Calculated properties

r2SCAN+rVV10 run on Sc,Ta-codoped polar orthorhombic HfO2 (Pca2₁) with 6.25% Sc and 6.25% Ta on the cation sites, stress-free, one Hf28Sc2Ta2O64 SQS, homogeneous ferroelectric reversal along the tetragonal-mediated path finished: mean anion displacement relative to the cations = 0.572 angstrom, path-averaged dynamical charge of the anion = -1.95 e
r2SCAN+rVV10 run on 2×1-reconstructed Si(001), otherwise Cl-terminated, reaction H2S(g) → SH* + H* (dissociative adsorption) at the two atoms of one dimer (bare Si and bare Si), 2.36 nm² slab cell finished: ΔZPE‡ (transition state minus adsorbed state) = -0.09 eV, zero-point correction to ETS, with the separated reactants as the zero of energy = 0.00 eV, change in zero-point energy on adsorption, before reaction = 0.10 eV, ZPE contribution to the overall reaction energy, from the separated reactants to the product = 0.08 eV
optB88-vdW//rev-vdW-DF2 run on the reaction Ru(C2H4)F4* → RuF4* + C2H4* on Al-terminated RuAl(100) (remark: the same calculation in rev-vdW-DF2 missed its lab check; only an estimate, as no saddle converged) finished: activation energy from the adsorbed reactant = 0.99 eV
r²SCAN run on wurtzite GaN, interstitial N paired with P replacing N, global-minimum configuration found for each charge state (remark: not checked against measurements) finished: relaxation volume ΔV_rel of the +1 charge state, Fermi energy at the valence band edge = 18.8 Å^3, Ω_rel for q = +1 with EF at the conduction-band minimum = 24.5 Å^3, biaxial strain coefficient of the formation energy ((001) plane, tensile strain positive) in charge state +1, Fermi energy at the valence-band maximum = -456 meV/%, dE_f/dε for uniaxial stress ∥ [100] (ε > 0 in tension, q = +1, EF = E_VBM, min. over orientations) = -206 meV/%, maximum strain derivative of the defect formation energy over orientations, uniaxial tension along [100], charge state +1, Fermi level at the VBM = -84 meV/%